* hydroxylated α-cristobalite SiO2(101) (single silanols, 4.9 OH/nm²), band of the bend of OH bonded to Si and Zr (mixed with the Si-O stretch of OH bonded to Si; one mode per cell) at the reacting site after the step Zr-O-H* + Hf(NMe2)4 → Zr-O-Hf(NMe2)3* + HNMe2 (earlier: ZrCl4 binds at O-H and loses Cl as HCl, then H2O replaces the grafted group's Cl with OH, releasing HCl (three times)), lateral cell size 1.6 nm²: r²SCAN+rVV10 (remark: the product may have lower forms) fraction of the band's vibrational character from the assigned motion 45 %